Computed values

At the r2SCAN+rVV10 level, a shorted capacitor of polar (Pca21) Hf0.5Zr0.5O2 (001) between O-ended RuO2(100) electrodes (8 cation planes thick, ordered alloy, rutile RuO2 strained to fit the film, abrupt single-domain model, polarization counted from cubic fluorite, with 1 O added for each outermost cation at its top interface, polarized away from the top interface, at the interface that the polarization points toward) (remark: not checked against measurements; the film reconstructed here) shows a surface density of contacts between the film's Zr and the electrode's Ru of 7.6 per nm², a shortest Zr(film)–Ru(electrode) distance of 2.97 Å and a mean separation of film Zr and electrode Ru atoms in contact across the interface of 3.24 Å.

At the r2SCAN+rVV10 level, a shorted Hf0.5Zr0.5O2 FeCAP (Pca21 phase, (001) orientation) with RuAl(110) on both sides (8 cation planes thick, ordered alloy, CsCl-type RuAl strained to fit the film, abrupt single-domain model, polarization counted from cubic fluorite, with 1/2 O added and 1/2 H added for each outermost cation at its top interface, polarized toward the top interface, at the interface that the polarization points away from) (remark: not checked against measurements) shows a surface density of contacts between the film's Zr and the electrode's Ru of 6.3 per nm², a shortest Zr(film)–Ru(electrode) distance of 2.72 Å, a mean separation of film Zr and electrode Ru atoms in contact across the interface of 3.27 Å, a surface density of contacts between the film's Hf and the electrode's Ru of 6.3 per nm², a shortest Hf(film)–Ru(electrode) distance of 2.77 Å and a mean separation of film Hf and electrode Ru atoms in contact across the interface of 3.32 Å.